Relaxed structures from a DFT study of these cases:
- Ag in place of one Si atom in the top plane of the Si/Ti-terminated TiSi(210) surface; axes b < c < a
- Ag in place of one Si atom 0.7 Å below the Si/Ti-terminated TiSi(210) surface; axes b < c < a
- Ag in place of one Si atom 3.4 Å below the Si/Ti-terminated TiSi(210) surface; axes b < c < a
- Ag in place of one Si atom 5.0 Å below the Si/Ti-terminated TiSi(210) surface; axes b < c < a

They can include metastable forms, forms that only their symmetry keeps from distorting, and reference structures, such as a clean host or a free molecule. Many lattices were held, and may come from another functional. Learned potentials proposed many of the starting structures, and made any amorphous part.

A slab (1 Ag, 39 Si and 40 Ti atoms), relaxed in rev-vdW-DF2 with the first 24 atoms held:
80
Lattice="10.9641 0 0 -4.5495 8.8918 0 0 0 24" pbc="T T F"
Si 2.249 3.132 5.5
Si 7.063 4.437 5.5
Si -0.026 7.578 5.5
Si 4.788 8.883 5.5
Ti 0.701 1.08 5.642
Ti 4.493 4.382 5.642
Ti -1.574 5.526 5.642
Ti 2.218 8.828 5.642
Ti 3.853 1.25 6.136
Ti 8.75 2.393 6.136
Ti 1.578 5.696 6.136
Ti 6.475 6.839 6.136
Si 6.18 2.338 6.278
Si 0.03 3.644 6.278
Si 3.905 6.785 6.278
Si -2.245 8.089 6.278
Si -0.157 1.901 7.926
Si 4.657 3.206 7.926
Si -2.432 6.347 7.926
Si 2.382 7.652 7.926
Ti 2.087 3.151 8.068
Ti 6.984 4.295 8.068
Ti -0.188 7.597 8.068
Ti 4.709 8.741 8.068
Ti 1.442 0.03 8.576
Ti 6.348 1.151 8.579
Ti -0.833 4.476 8.573
Ti 4.075 5.598 8.571
Si 3.77 1.112 8.701
Si 8.59 2.406 8.698
Si 1.495 5.559 8.695
Si 6.316 6.854 8.697
Si 8.406 0.678 10.369
Si 2.262 1.976 10.371
Si 6.132 5.123 10.36
Si -0.013 6.423 10.365
Ti -0.316 1.918 10.495
Ti 4.588 3.065 10.494
Ti -2.589 6.366 10.491
Ti 2.308 7.514 10.493
Ti 7.743 3.24 10.971
Ti 1.68 4.386 10.97
Ti 5.47 7.684 10.974
Ti -0.596 8.832 10.984
Si -0.888 4.324 11.136
Si 3.921 5.638 11.14
Si -3.163 8.768 11.145
Si 6.191 1.198 11.155
Si 3.749 3.873 12.749
Si -0.142 0.767 12.759
Si -2.412 5.217 12.751
Si 1.477 8.319 12.755
Ti 8.238 0.719 12.968
Ti 2.198 1.807 12.969
Ti 5.967 5.168 12.952
Ti -0.081 6.258 12.952
Ti -0.748 3.154 13.435
Ti 3.064 6.438 13.44
Ti -3.007 7.602 13.444
Ti 5.335 1.992 13.462
Si 7.625 3.163 13.532
Si 1.539 4.335 13.535
Si 5.36 7.6 13.548
Si -0.72 8.785 13.563
Ti 3.596 3.967 15.24
Ti -0.198 0.635 15.27
Ti -2.469 5.074 15.254
Ti 1.328 8.293 15.257
Si 6.201 3.94 15.383
Si -0.972 7.144 15.434
Si 3.908 8.368 15.448
Si 1.338 2.723 15.457
Ti 2.873 0.751 15.692
Ti 7.93 1.925 15.657
Ti 0.688 5.269 15.682
Ti 5.592 6.348 15.692
Si -0.906 3.188 16.103
Si 2.966 6.284 16.115
Si -3.222 7.604 16.116
Ag 5.221 1.857 16.482

A slab (1 Ag, 39 Si and 40 Ti atoms), relaxed in rev-vdW-DF2 with the first 24 atoms held:
80
Lattice="10.9641 0 0 -4.5495 8.8918 0 0 0 24" pbc="T T F"
Si 2.249 3.132 5.5
Si 7.063 4.437 5.5
Si -0.026 7.578 5.5
Si 4.788 8.883 5.5
Ti 0.701 1.08 5.642
Ti 4.493 4.382 5.642
Ti -1.574 5.526 5.642
Ti 2.218 8.828 5.642
Ti 3.853 1.25 6.136
Ti 8.75 2.393 6.136
Ti 1.578 5.696 6.136
Ti 6.475 6.839 6.136
Si 6.18 2.338 6.278
Si 0.03 3.644 6.278
Si 3.905 6.785 6.278
Si -2.245 8.089 6.278
Si -0.157 1.901 7.926
Si 4.657 3.206 7.926
Si -2.432 6.347 7.926
Si 2.382 7.652 7.926
Ti 2.087 3.151 8.068
Ti 6.984 4.295 8.068
Ti -0.188 7.597 8.068
Ti 4.709 8.741 8.068
Ti 1.444 0.029 8.575
Ti 6.353 1.152 8.571
Ti -0.832 4.475 8.58
Ti 4.075 5.596 8.573
Si 3.772 1.111 8.697
Si 8.592 2.41 8.699
Si 1.496 5.558 8.696
Si 6.318 6.854 8.699
Si 8.414 0.682 10.365
Si 2.265 1.978 10.363
Si 6.136 5.125 10.365
Si -0.008 6.427 10.367
Ti -0.313 1.929 10.494
Ti 4.587 3.067 10.49
Ti -2.586 6.363 10.504
Ti 2.318 7.515 10.489
Ti 7.749 3.248 10.976
Ti 1.681 4.387 10.971
Ti 5.473 7.687 10.973
Ti -0.588 8.837 10.981
Si 6.203 1.199 11.137
Si 3.925 5.642 11.143
Si -3.156 8.768 11.141
Si -0.887 4.336 11.157
Si -0.137 0.772 12.75
Si 3.756 3.881 12.753
Si -2.394 5.242 12.804
Si 1.485 8.332 12.753
Ti -0.047 6.263 12.948
Ti 8.248 0.721 12.958
Ti 2.196 1.821 12.951
Ti 5.975 5.161 12.955
Ti 5.356 2.008 13.431
Ti -0.731 3.153 13.444
Ti 3.072 6.45 13.444
Ti -3.028 7.627 13.445
Si 7.647 3.161 13.542
Si 1.551 4.345 13.538
Si 5.367 7.604 13.541
Si -0.71 8.806 13.559
Ti -0.181 0.648 15.261
Ti 3.614 3.897 15.264
Ti -2.522 5.037 15.322
Ti 1.436 8.396 15.257
Si 1.327 2.716 15.416
Si 6.18 3.899 15.45
Si 3.965 8.372 15.442
Ag -0.931 7.143 15.522
Ti 2.925 0.844 15.688
Ti 7.897 1.91 15.684
Ti 0.782 5.23 15.727
Ti 5.615 6.34 15.678
Si 5.254 1.814 16.11
Si -0.899 3.178 16.12
Si 3.036 6.283 16.118
Si -3.257 7.644 16.141

A slab (1 Ag, 39 Si and 40 Ti atoms), relaxed in rev-vdW-DF2 with the first 24 atoms held:
80
Lattice="10.9641 0 0 -4.5495 8.8918 0 0 0 24" pbc="T T F"
Si 2.249 3.132 5.5
Si 7.063 4.437 5.5
Si -0.026 7.578 5.5
Si 4.788 8.883 5.5
Ti 0.701 1.08 5.642
Ti 4.493 4.382 5.642
Ti -1.574 5.526 5.642
Ti 2.218 8.828 5.642
Ti 3.853 1.25 6.136
Ti 8.75 2.393 6.136
Ti 1.578 5.696 6.136
Ti 6.475 6.839 6.136
Si 6.18 2.338 6.278
Si 0.03 3.644 6.278
Si 3.905 6.785 6.278
Si -2.245 8.089 6.278
Si -0.157 1.901 7.926
Si 4.657 3.206 7.926
Si -2.432 6.347 7.926
Si 2.382 7.652 7.926
Ti 2.087 3.151 8.068
Ti 6.984 4.295 8.068
Ti -0.188 7.597 8.068
Ti 4.709 8.741 8.068
Ti 1.443 0.028 8.575
Ti 6.352 1.152 8.572
Ti -0.832 4.476 8.578
Ti 4.076 5.596 8.572
Si 3.771 1.112 8.695
Si 8.592 2.41 8.701
Si 1.496 5.558 8.695
Si 6.317 6.853 8.699
Si 8.412 0.682 10.368
Si 2.264 1.973 10.364
Si 6.136 5.123 10.367
Si -0.008 6.425 10.367
Ti -0.313 1.926 10.496
Ti 4.588 3.064 10.489
Ti -2.59 6.362 10.498
Ti 2.316 7.514 10.494
Ti 7.751 3.247 10.982
Ti 1.684 4.381 10.963
Ti 5.471 7.686 10.972
Ti -0.588 8.836 10.972
Si 6.203 1.201 11.14
Si 3.924 5.637 11.142
Si -3.159 8.765 11.143
Si -0.887 4.333 11.151
Si -0.141 0.765 12.757
Si 3.76 3.872 12.753
Si -2.388 5.251 12.798
Si 1.474 8.334 12.758
Ti -0.041 6.257 12.931
Ti 8.234 0.731 12.964
Ti 2.205 1.803 12.952
Ti 5.971 5.165 12.957
Ti 5.347 1.995 13.436
Ti -0.729 3.154 13.435
Ti 3.048 6.438 13.437
Ti -3.041 7.612 13.445
Si 1.556 4.314 13.527
Si 5.34 7.603 13.541
Si -0.729 8.731 13.546
Si 7.648 3.179 13.557
Ti -0.228 0.651 15.271
Ti 3.625 3.894 15.265
Ti -2.438 5.172 15.317
Ti 1.3 8.295 15.278
Si 1.348 2.704 15.446
Si 6.222 3.92 15.448
Si 3.887 8.364 15.428
Ti 0.723 5.278 15.642
Ti 2.953 0.72 15.661
Ti 7.893 1.913 15.693
Ti 5.577 6.355 15.682
Si 5.257 1.797 16.089
Si -0.903 3.221 16.102
Si 2.989 6.261 16.11
Si -3.277 7.644 16.109
Ag -0.872 7.142 16.825

A slab (1 Ag, 39 Si and 40 Ti atoms), relaxed in rev-vdW-DF2 with the first 24 atoms held:
80
Lattice="10.9641 0 0 -4.5495 8.8918 0 0 0 24" pbc="T T F"
Si 2.249 3.132 5.5
Si 7.063 4.437 5.5
Si -0.026 7.578 5.5
Si 4.788 8.883 5.5
Ti 0.701 1.08 5.642
Ti 4.493 4.382 5.642
Ti -1.574 5.526 5.642
Ti 2.218 8.828 5.642
Ti 3.853 1.25 6.136
Ti 8.75 2.393 6.136
Ti 1.578 5.696 6.136
Ti 6.475 6.839 6.136
Si 6.18 2.338 6.278
Si 0.03 3.644 6.278
Si 3.905 6.785 6.278
Si -2.245 8.089 6.278
Si -0.157 1.901 7.926
Si 4.657 3.206 7.926
Si -2.432 6.347 7.926
Si 2.382 7.652 7.926
Ti 2.087 3.151 8.068
Ti 6.984 4.295 8.068
Ti -0.188 7.597 8.068
Ti 4.709 8.741 8.068
Ti 1.44 0.024 8.584
Ti 6.35 1.147 8.576
Ti -0.83 4.48 8.582
Ti 4.077 5.593 8.579
Si 3.771 1.114 8.703
Si 8.591 2.406 8.696
Si 1.498 5.561 8.698
Si 6.314 6.845 8.703
Si 8.412 0.679 10.37
Si 2.266 1.981 10.374
Si 6.176 5.133 10.418
Ti -2.567 6.414 10.422
Si -0.003 6.424 10.375
Ti -0.308 1.924 10.496
Ti 4.594 3.077 10.495
Ti 2.32 7.512 10.498
Ti 7.75 3.205 10.966
Ti 1.685 4.395 10.977
Ti 5.471 7.69 10.981
Ti -0.589 8.832 10.987
Si 6.193 1.199 11.149
Si -0.873 4.332 11.161
Si 3.934 5.637 11.151
Si -3.161 8.777 11.163
Si -0.156 0.772 12.76
Si 3.725 3.862 12.761
Ag -2.424 5.253 12.796
Si 1.503 8.349 12.774
Ti 8.244 0.726 12.968
Ti 2.179 1.812 12.977
Ti 5.874 5.158 13.023
Ti 0.023 6.303 12.973
Ti 3.067 6.443 13.45
Ti 5.347 2.015 13.467
Ti -0.704 3.108 13.484
Ti -3.033 7.723 13.529
Si 7.63 3.155 13.588
Si 1.544 4.337 13.558
Si 5.354 7.611 13.561
Si -0.709 8.806 13.56
Ti -0.192 0.649 15.28
Ti 3.612 3.92 15.28
Ti 1.341 8.369 15.289
Ti -2.481 5.092 15.429
Si -0.955 7.184 15.437
Si 1.33 2.733 15.475
Si 6.193 3.92 15.487
Si 3.923 8.375 15.452
Ti 2.966 0.839 15.721
Ti 7.893 1.919 15.729
Ti 0.685 5.285 15.695
Ti 5.621 6.369 15.709
Si 5.258 1.839 16.141
Si 2.988 6.288 16.119
Si -0.909 3.195 16.156
Si -3.191 7.664 16.177

A slab (1 Ag, 39 Si and 40 Ti atoms), relaxed in rev-vdW-DF2 with the first 24 atoms held:
80
Lattice="10.9641 0 0 -4.5495 8.8918 0 0 0 24" pbc="T T F"
Si 2.249 3.132 5.5
Si 7.063 4.437 5.5
Si -0.026 7.578 5.5
Si 4.788 8.883 5.5
Ti 0.701 1.08 5.642
Ti 4.493 4.382 5.642
Ti -1.574 5.526 5.642
Ti 2.218 8.828 5.642
Ti 3.853 1.25 6.136
Ti 8.75 2.393 6.136
Ti 1.578 5.696 6.136
Ti 6.475 6.839 6.136
Si 6.18 2.338 6.278
Si 0.03 3.644 6.278
Si 3.905 6.785 6.278
Si -2.245 8.089 6.278
Si -0.157 1.901 7.926
Si 4.657 3.206 7.926
Si -2.432 6.347 7.926
Si 2.382 7.652 7.926
Ti 2.087 3.151 8.068
Ti 6.984 4.295 8.068
Ti -0.188 7.597 8.068
Ti 4.709 8.741 8.068
Ti 4.093 5.596 8.499
Ti 1.458 0.033 8.579
Ti 6.352 1.154 8.592
Ti -0.824 4.483 8.574
Si 3.779 1.115 8.7
Si 8.596 2.415 8.708
Si 1.519 5.558 8.728
Si 6.323 6.855 8.699
Si 8.412 0.686 10.375
Si 2.276 1.98 10.375
Si 6.136 5.131 10.365
Si -0.027 6.415 10.374
Ti -0.304 1.917 10.508
Ti 4.611 3.025 10.504
Ti -2.594 6.374 10.504
Ti 2.23 7.597 10.464
Ti 7.748 3.245 10.99
Ti 1.601 4.342 10.999
Ti 5.552 7.768 10.955
Ti -0.568 8.842 10.983
Si 6.212 1.209 11.18
Si -0.91 4.316 11.15
Ag 3.91 5.689 11.188
Si -3.122 8.785 11.16
Si -0.13 0.76 12.78
Si 3.752 3.869 12.793
Si -2.402 5.221 12.78
Si 1.485 8.328 12.782
Ti 8.252 0.72 12.979
Ti 2.2 1.819 12.984
Ti 6.009 5.142 13.023
Ti -0.064 6.256 12.976
Ti 5.355 1.999 13.481
Ti -0.72 3.15 13.464
Ti -3.007 7.609 13.467
Si 5.346 7.578 13.522
Si 7.653 3.154 13.571
Si 1.553 4.34 13.574
Ti 3.027 6.462 13.598
Si -0.72 8.792 13.563
Ti -0.179 0.634 15.289
Ti 3.619 3.932 15.312
Ti -2.449 5.086 15.291
Ti 1.351 8.365 15.303
Si 1.337 2.729 15.469
Si 6.212 3.925 15.475
Si -0.936 7.176 15.465
Si 3.937 8.369 15.466
Ti 2.976 0.832 15.714
Ti 7.903 1.915 15.723
Ti 0.707 5.282 15.728
Ti 5.63 6.372 15.707
Si 5.275 1.839 16.147
Si -0.903 3.19 16.134
Si -3.172 7.642 16.136
Si 3.003 6.289 16.218
